Simulation summary

## clean Cu(110), ordered monolayer of the carboxylic acid C11H5F17O2 (R-COOH → RCOO* + ½ H2, R = 1H,1H,2H,2H-perfluorodecyl), grafting density 3.19 molecules/nm², 2 per simulation cell
optB88-vdW on rev-vdW-DF2 geometries results
remark: not checked against measurements; a thicker slab binds a little more weakly
energy change per molecule on reaction of the gas with the uncoated surface (negative if energy is released): -2.20 eV

## 4H-SiC [P63mc], Al on Si's site next to P on C's site, 4H polytype, charge 0, on the C site with 4 Si at 1.89 Å and the Si site with 4 C at 1.88 to 1.89 Å, atom: Al with 3 C at 1.94 Å and 1 P at 2.23 Å, part of the defect
PBEsol ΔSCF on r2SCAN geometries results
remark: such values missed their lab check, which had only other elements
Al 2p core-level binding energy shift relative to substitutional Al on the Si site in charge state -1: 0.48 eV

## cubic OsAl [Pm-3m], isolated [100] wire in vacuum, 1.47 nm in diameter,, periodic Al19Os19 cell of 38 atoms, current parallel to the wire, at 300 K
PBEsol on rescaled r2SCAN geometries results
remark: not checked against measurements; functionals differ widely on its moments
G_ball: 18.2 G₀
area-specific ballistic conductance G_bal/A: 0.827 ×10¹⁵ S/m²
per-area ballistic conductance ratio (G/A)/(G/A)_bulk: 0.653
conductivity relative to bulk at the same constant relaxation time: 0.428
percentage of ballistic conductance carried by majority-spin electrons: 51 %

## single Cu adatom at a densely packed step edge of Nb(110)
transition-state theory on RPBE with PBEsol's prefactor results
remark: the same calculation in r2SCAN+rVV10 missed its lab check on barriers; the slab's magnetism may be an artefact
single-path rate of terrace migration by hopping at 25 °C: 7.3e+07 s⁻¹
single-path rate of terrace migration by hopping at 100 °C: 5.2e+08 s⁻¹
single-path rate of terrace migration by hopping at 250 °C: 4.9e+09 s⁻¹
single-path rate of terrace migration by hopping at 400 °C: 1.7e+10 s⁻¹

## Sc-substituted NiAl(100) (Al-terminated, one Al → Sc, site depth 2.9 Å)
BEEF-vdW on rescaled rev-vdW-DF2 geometries results
remark: the same calculation in rev-vdW-DF2 missed its lab check on pure metals
energy change on moving the impurity to this site from an equivalent site 5.7 Å below the surface: -0.23 eV

## amorphous In-Ga-Zn-O (In:Ga:Zn = 1:1:2), In atom (bonded to 4 O; 3.64 Å from the defect) at an O vacancy (charge 0; the missing O was bonded to 2 Ga and 1 Zn; nearest metals Zn at 1.5 Å, Ga at 1.8 Å, Ga at 2.1 Å, Zn at 3.1 Å and Zn at 3.3 Å)
r²SCAN results
remark: such values missed their lab check, which had only other elements; a learned potential made the glass; includes a lasting rearrangement of the glass; the sign means little, as η is near 1
indium-115 quadrupolar coupling C_Q: 203 MHz
electric-field-gradient (EFG) asymmetry η: 0.99

## m-phase ZrO2 (P21/c) containing magnesium at 6.25% and molybdenum at 6.25% of all cations, 0 GPa, Zr28Mg2Mo2O64 quasirandom supercell, single configuration
GGA-PBEsol results
remark: not checked against measurements
shortest pseudocubic lattice parameter: 5.107 Å
intermediate pseudo-cubic cell parameter: 5.187 Å
largest pseudocubic lattice parameter: 5.278 Å

## beta-Si3N4, Pd_{Si} center, charge +1, spin 1/2, about Cs symmetry, nucleus: N with 2 Si at 1.75 Å and 1 Pd at 1.98 Å, 1.98 Å from the atom with the most spin
HSE results
a_iso(¹⁴N): 2.51 MHz
nitrogen-14 anisotropic hyperfine parameter (A∥ − a)/2: 8.60 MHz
¹⁴N nuclear quadrupole coupling constant: 4.09 MHz
EFG asymmetry (V_xx − V_yy)/V_zz: 0.78
site spin magnetisation (Voronoi-cell integration): 0.132 electrons
s contribution to the site's PAW-sphere spin magnetisation: 0.003 electrons

## non-crystalline In-Ga oxide of metal composition In:Ga = 1:5, Ga atom (bonded to 4 O; 3.10 Å from the defect) at an O vacancy (charge +2; the missing O was bonded to 2 In and 2 Ga; nearest metals Ga at 1.7 Å, Ga at 2.2 Å, In at 2.5 Å, In at 2.9 Å and Ga at 3.1 Å)
HSE06 on r2SCAN geometries results
remark: such values missed their lab check; a learned potential made the glass; includes a lasting rearrangement of the glass; the sign means little, as η is near 1
⁷¹Ga quadrupole coupling constant (C_Q): -33.9 MHz

## amorphous In-Ga-Zn-O (In:Ga:Zn = 2:3:1), O atom (bonded to 1 In, 2 Ga and 1 Zn; 2.75 Å from the defect) at an O vacancy holding one H (charge -1; as H on metal; the missing O was bonded to 2 In, 1 Ga and 1 Zn; nearest metals In at 2.1 Å, Zn at 2.1 Å, Ga at 2.3 Å, In at 2.9 Å and Ga at 3.4 Å)
HSE06 on r2SCAN geometries results
remark: such values missed their lab check; a learned potential made the glass; it may ionize in a larger cell; metals trap two of the electrons, and in HSE06 such forms are almost never as stable as charge +1
C_Q (e²qQ/h) of ¹⁷O: 1.55 MHz

## adlayer of MoCp on Si-terminated Mo5Si3(110), periodic surface cell of 1.01 square nanometres
r2SCAN+rVV10//rev-vdW-DF2 results
remark: not checked against measurements; at best metastable in rev-vdW-DF2; a forced packing, past saturation; the program warned about an electronic state
ΔE_f per adsorbate at 6.0 nm^-2 vs. Mo(s), CH4(g), H2(g), mean: 7.05 eV

## InAs, Ge_{In} center, q = +1
PBEsol (partly with r2SCAN force constants) + T-matrix results
remark: not checked against measurements; the defect's scattering is probably a little low; a charged defect's resonance can depend on the cell's size; the host's gap nearly or wholly closes in this functional
lowest resonant phonon-scattering frequency, sharp or broad, from the scattering phase shifts: 2.2 THz